First-principles data

[collision theory for hard spheres 5 Å across] RhCl(PF3) + HBr → RhHBrCl(PF3) (gas phase, oxidative addition) (remark: not checked against measurements; no saddle was found, and the real rate may be far lower; needs a change of spin, so may be far slower; another path, which needs no crossing of spins, may set the rate; may be far slower at low pressure): log10 of an upper bound on the rate constant in cm³ molecule⁻¹ s⁻¹ (100 °C, singlet path, high-pressure limit) = -9.5, log10 of an upper bound on the rate constant in cm³ molecule⁻¹ s⁻¹ (200 °C, singlet path, high-pressure limit) = -9.5, log10 of an upper bound on the rate constant in cm³ molecule⁻¹ s⁻¹ (300 °C, singlet path, high-pressure limit) = -9.5, log10 of an upper bound on the rate constant in cm³ molecule⁻¹ s⁻¹ (400 °C, singlet path, high-pressure limit) = -9.4
[collision-limit rate theory on PBE0-D3(BJ)//ωB97X-D3(BJ)] gas-phase reaction ScBrF2 + HF → ScF3 + HBr (remark: the same calculation in ωB97M-V missed its lab check on rates; no saddle was found, and the real rate may be far lower): log10 of an upper bound on the rate constant in cm³ molecule⁻¹ s⁻¹ (100 °C, high-pressure limit) = -9.3, log10 of an upper bound on the rate constant in cm³ molecule⁻¹ s⁻¹ (200 °C, high-pressure limit) = -9.3, log10 of an upper bound on the rate constant in cm³ molecule⁻¹ s⁻¹ (300 °C, high-pressure limit) = -9.3, log10 of an upper bound on the rate constant in cm³ molecule⁻¹ s⁻¹ (400 °C, high-pressure limit) = -9.3
[collision theory for hard spheres 5 Å across] gas-phase abstraction Ir(MeCp)(chd) + F → Ir(cyclo[CH2CHCHCHCHCH])(MeCp) + HF, chd: 1,3-cyclohexadiene (remark: not checked against measurements; no saddle was found, and the real rate may be far lower): log10 of an upper bound on the rate constant in cm³ molecule⁻¹ s⁻¹ (100 °C, high-pressure limit) = -9.3, log10 of an upper bound on the rate constant in cm³ molecule⁻¹ s⁻¹ (200 °C, high-pressure limit) = -9.2, log10 of an upper bound on the rate constant in cm³ molecule⁻¹ s⁻¹ (300 °C, high-pressure limit) = -9.2, log10 of an upper bound on the rate constant in cm³ molecule⁻¹ s⁻¹ (400 °C, high-pressure limit) = -9.2
[collision theory for hard spheres 5 Å across] gas-phase ligand-exchange reaction RhCl3 + Ga(CH3)3 → Rh(CH3)Cl2 + Ga(CH3)2Cl (remark: not checked against measurements; no saddle was found, and the real rate may be far lower; one step's saddle wasn't found in DFT; needs a change of spin, so may be far slower; the pair may be trapped as a complex): log10 of an upper bound on the rate constant in cm³ molecule⁻¹ s⁻¹ (100 °C, triplet path, high-pressure limit) = -9.6, log10 of an upper bound on the rate constant in cm³ molecule⁻¹ s⁻¹ (200 °C, triplet path, high-pressure limit) = -9.5, log10 of an upper bound on the rate constant in cm³ molecule⁻¹ s⁻¹ (300 °C, triplet path, high-pressure limit) = -9.5, log10 of an upper bound on the rate constant in cm³ molecule⁻¹ s⁻¹ (400 °C, triplet path, high-pressure limit) = -9.5